DFT results

| crystal | symmetry | functional | result |
|---|---|---|---|
| Na<sub>5</sub>Li<sub>4</sub>Ta<sub>3</sub>S<sub>12</sub> | P2/c | a symmetry test for piezoelectricity | magnitude of the longitudinal piezoelectric coefficient d<sub>33</sub> along c 0.0 pC/N; maximum thickness-extensional electromechanical coupling k_t² 0.0 %; maximum longitudinal piezoelectric strain coefficient 0.0 pC/N; piezoelectric coefficient e<sub>33</sub> along the direction of its maximum 0.00 C m⁻²; largest transverse piezoelectric stress coefficient e<sub>31</sub>,f of a film clamped in plane 0.00 C m⁻²; maximum piezoelectric voltage constant g<sub>33</sub> 0 mV m/N |
| YBiF<sub>6</sub> | Amm2 | r2SCAN, for one domain at 0 K | magnitude of the longitudinal piezoelectric coefficient d<sub>33</sub> along c 0.9 pC/N |
| LiAlSiS<sub>4</sub> | I-4 | PBEsol, for one domain at 0 K | magnitude of the longitudinal piezoelectric coefficient d<sub>33</sub> along c 0.0 pC/N |
| KTeO3 | Fm-3m | a symmetry test for piezoelectricity | magnitude of the longitudinal piezoelectric coefficient d<sub>33</sub> along c 0.0 pC/N; maximum thickness-extensional electromechanical coupling coefficient k_t² 0.0 %; largest longitudinal piezoelectric strain constant d<sub>33</sub>* 0.0 pC/N; piezoelectric coefficient e<sub>33</sub> along the direction of its maximum 0.00 C m⁻²; maximum longitudinal piezoelectric voltage coefficient 0 mV m/N; d<sub>h</sub> 0.0 pC/N |
| YAc2ScO6 | R3 | r2SCAN, for one domain at 0 K | magnitude of the longitudinal piezoelectric coefficient d<sub>33</sub> along c 42.3 pC/N |
| Hg(OH)F | Pmn21 | r2SCAN+rVV10, for one domain at 0 K | magnitude of the longitudinal piezoelectric coefficient d<sub>33</sub> along c 9.0 pC/N |
| Zr3GeO8 | P-43m | r2SCAN, for one domain at 0 K | magnitude of the longitudinal piezoelectric coefficient d<sub>33</sub> along c 0.0 pC/N |
| BaSmO(BO3) | P-6m2, hexagonal | PBEsol, for one domain at 0 K | magnitude of the longitudinal piezoelectric coefficient d<sub>33</sub> along c 0.0 pC/N |
| H2O | I41md | r2SCAN, for one domain at 0 K | magnitude of the longitudinal piezoelectric coefficient d<sub>33</sub> along c 24.6 pC/N |
| RbNa<sub>2</sub>Nb<sub>3</sub>O<sub>9</sub> | P3c1 | r2SCAN+rVV10, for one domain at 0 K | magnitude of the longitudinal piezoelectric coefficient d<sub>33</sub> along c 13.7 pC/N |
| MgScAl3SiN6 | P21 | r2SCAN, for one domain at 0 K | magnitude of the longitudinal piezoelectric coefficient d<sub>33</sub> along c 0.0 pC/N |
| caesium tetrafluoroaluminate | P-62m | r2SCAN, for one domain at 0 K | magnitude of the longitudinal piezoelectric coefficient d<sub>33</sub> along c 0.0 pC/N |
| strontium carbonate | R3m | r2SCAN, for one domain at 0 K | magnitude of the longitudinal piezoelectric coefficient d<sub>33</sub> along c 13.6 pC/N |
| YCuTe<sub>2</sub> | P3m1 | r2SCAN, for one domain at 0 K | magnitude of the longitudinal piezoelectric coefficient d<sub>33</sub> along c 3.1 pC/N |
| alpha-tribasic sodium phosphate | P-42<sub>1</sub>c | r2SCAN, for one domain at 0 K | magnitude of the longitudinal piezoelectric coefficient d<sub>33</sub> along c 0.0 pC/N |
| BaZn<sub>2</sub>Cl<sub>6</sub> | P2 | r2SCAN+rVV10, for one domain at 0 K | magnitude of the longitudinal piezoelectric coefficient d<sub>33</sub> along c 0.0 pC/N |